Task: estimate the PBEsol result for YGa3 [Pm-3m].
Answer: density of states N(E) averaged over approximately E_F ± 0.2 eV 0.439 states/eV per atom, arithmetic mean of the Voigt and Reuss shear moduli 44.69 GPa, Hill-averaged Young's modulus 112.2 GPa, stiffness matrix element C11 134.8 GPa, stiffness matrix element C12 47.19 GPa and stiffness matrix element C44 45.29 GPa